Calculations on BeCo3Ta2 (P63/mmc, no. 194) with DFT (r2SCAN) yield a majority-minus-minority spin polarisation of the current of 0.00 %, a min. plasma freq. over all directions of 2.46 eV, a largest principal value of the plasma frequency tensor of 2.82 eV, a ρλ product of 15.1 10⁻¹⁶ Ω m², a ρλ figure of merit along the optimum axis of 13.0 10⁻¹⁶ Ω m² and a product of bulk resistivity and mean free path along the least favourable axis of 16.4 10⁻¹⁶ Ω m².